gaseous TaCl(OMe)⁺, triplet, cation of: chloro(methoxo)tantalum by r²SCAN-D4//ωB97X-D3(BJ) (remark: the singlet is spin-contaminated, so the true gap is probably about twice this) -> relative electronic energy of the singlet (triplet = 0) 0.13 eV
the gas-phase ion-pair formation e⁻ + SiH2(SMe2) → SiH(SMe2)⁺ + H⁻ + e⁻ by r²SCAN-D4//ωB97X-D3(BJ) (remark: not checked against measurements) -> thermochemical onset at 0 K 8.91 eV
gas-phase reaction Cr(Me-amd)3 → Cr(Me-amd)2 + Me-amd, Me-amd: N,N'-dimethylacetamidinato by ωB97M-V//PBE0-D3(BJ) (remark: not checked against measurements) -> bond dissociation enthalpy at 298 K 269.3 kJ mol⁻¹, reaction free energy at 298 K and 1 bar 219 kJ mol⁻¹, reaction free energy at 500 K and 1 bar 181 kJ mol⁻¹, reaction free energy at 700 K and 1 bar 142 kJ mol⁻¹
fcc calcium, (110) top surface, current along [1-10], single crystal with fully diffuse surfaces by r²SCAN + a Boltzmann size-effect model (remark: not checked against measurements) -> 295 K resistivity of a square nanowire, 5 nm × 5 nm cross-section 30.6 μΩ-cm, 295 K resistivity of a square nanowire, 10 nm × 10 nm cross-section 18.4 μΩ-cm, 295 K resistivity of a square nanowire, 20 nm × 20 nm cross-section 12.1 μΩ-cm
surface reaction CH₄_ads → CH₃_ads + H_ads on HfN(100), Hf/N termination by rev-vdW-DF2 (remark: not checked against measurements; the program warned about an electronic state) -> energy change of the surface reaction, each species adsorbed on its own -0.18 eV
an O dangling bond (backed by two Hf) near the interface of amorphous HfO2 on monolayer WSe2, 1.6 Å into the amorphous HfO2 from interface 1, Fermi level at the VBM of monolayer WSe2, against H2 molecules by HSE06+D3(BJ) (remark: one site in one model; not checked against measurements) -> formation energy in charge state 0, referenced to the H-passivated site 2.89 eV, formation energy in charge state -1, referenced to the H-passivated site 2.00 eV
C₂H₄ on dried a-SiO₂, free OH density 1.4 × 10¹⁴ cm⁻², with strained, exposed Si, coverage 0.69 per nm², reacted: 1 of its C on 1 Si, 1 of its C on 1 O, inserted into a surface bond, and in the surface 1 Si-O bond opened by RPBE-D3//r²SCAN+rVV10 (remark: the same calculation in r2SCAN+rVV10 missed its lab check; one small patch, and a learned potential made the glass; the surface is metastable, as it has a lower form; other products may be lower) -> reactive adsorption energy from the gas (negative if exothermic) -1.52 eV
SiCl₃CH₂CHCH₂* fragmentation step giving CH₂CHCH₂* + SiCl₃* on a CoSi₂(110) slab with an Co/Si mixed termination by rev-vdW-DF2 (remark: not checked against measurements) -> energy change of the surface reaction, each species adsorbed on its own -0.36 eV
HZO (HfZrO₄) (P1̄, No. 2), Au-for-Hf substitution (Au_Hf), an ordered alloy by r²SCAN with HSE06 band edges (remark: a charge may not be stable; such peaks were too low in GaN) -> free-to-bound emission peak (radiative hole capture, initial q = -2) 2.19 eV
Σ5 (210)[001] symmetric tilt grain boundary in fluorite NiSi2 by r2SCAN (remark: a lower structure may exist) -> shortest Ni–Ni interatomic distance 2.43 Å, d_min(Ni-Si) 2.23 Å, shortest Si–Si interatomic distance 2.35 Å
ring fragment cyclo[CH₂CH₂CH₂CH₂CH₂] adsorbed on the Si-terminated NbSi₂(101̄2) facet by r²SCAN+rVV10//rev-vdW-DF2 (remark: the same calculation in rev-vdW-DF2 missed its lab check) -> binding energy to the surface (negative if bound) -0.44 eV, E_form using CH₄ gas and H₂ gas as references 3.49 eV
breaking of the silicon-silicon bond in SiH(SiH₃)₂-SiH₃ (a molecular model of silicon) by NH₃ under aqueous conditions, 3 further explicit waters, etchant at 1 mol/L, direct path with no adduct by LC-ωPBE-D3(BJ)/SMD//B3LYP-D4 (remark: this method missed its lab check; the change with temperature is unreliable) -> log10 k (Eyring, per bond, k in s⁻¹, 80 °C, 1 M etchant) -12.2